Computed values

Within HSE, orthorhombic ordered BaSn0.5Ge0.5 (#38) is found to have a computed Eg of 0.00 eV.
Within LDA (VWN), a Br-for-Se substitution (next to 6 Pb) in rhombohedral SnPbSe2 (#166) (1 out of 16) is found to have a computed energy separation between the highest filled and lowest empty states of 0.000 eV.
In experiments on In2O3 (Ia-3), the electron affinity is 4.5 eV. Within PBEsol+D3, a (11-20) slab of corundum-type indium(III) oxide (#167) (8.3 Å thick layer) is found to have a CBM depth below vacuum of 5.71 eV.
Within OFR2, rhombohedral Bi3Y8SbTe4 (#166) is found to have a D(E) averaged from about 0.4 eV below to about 0.4 eV above EF of 0.432 states/eV per atom.
Within SG4, tetragonal dizirconium silicide (#140) is found to have a D(E) averaged from about 0.4 eV below to about 0.4 eV above EF of 0.600 states/eV per atom.
A (010) film of PdMgF4 (thickness ≈ 13 Å, indexed as {110} in the underlying tetragonal cell, Cl substituted for the outermost F) was studied in r²SCAN, where its work function Φ equals 7.36 eV.
AgPdAuSn4 (P2/m) was studied in MS-PBEl (remark: doubtful: it includes the strain energy of another functional's geometry), where its ΔE_mix vs. R-3m Pd2AuSn4 and R-3m Ag2AuSn4 equals 5.733 meV per atom.
Within r²SCAN, monoclinic Sn6Au3Ni2Co (#12) is found to have a ΔEf of -0.15 eV per atom.
Within r2SCAN+D3(BJ)-ATM+SOC, a Ge-for-Pd substitution in trigonal palladium ditelluride (#164) (1 out of 9) (remark: doubtful) is found to have a D(E) averaged from about 0.4 eV below to about 0.4 eV above EF of 0.435 states/eV per atom.
V substituting for Ru in CsCl-type RuSi (Pm-3m) (1 in 16) was studied in GGA-PBEsol, where its D(E) averaged from about 0.4 eV below to about 0.4 eV above EF equals 0.339 states/eV per atom.
Within GGA-PBEsol, a (010) slab of monoclinic Zn5S2SeTe2 (#8) (8.1 Å thick layer) is found to have a computed Eg of 2.07 eV.
monoclinic AuMg15C24 (#8) was studied in AM05 (remark: doubtful), where its largest atomic spin magnetic moment equals 0.004 μB.
Within HSE, a (010) slab of monoclinic Bi2Sr2O2Se3 (#12) (4.1 Å thick layer) is found to have an ionization energy of 5.64 eV.
Within HSE, a neutral Sr vacancy in tetragonal Bi4AgPd3Sr2 (#115) (vs. pure elements, 30 atoms/cell) (remark: doubtful: it includes the strain energy of another functional's geometry) is found to have a defect formation enthalpy ΔHf of 3.47 eV.
Within GGA-PBEsol, orthorhombic Al5P2AsSb2 (#44) is found to have a volume of 24.2 Å³ per atom.
A neutral Mo-on-Cr antisite in cubic Cr4MoNb (#216) (vs. pure elements, 24 atoms/cell) was studied in HSE (remark: doubtful: it includes the strain energy of another functional's geometry), where its defect formation enthalpy ΔHf equals -0.76 eV.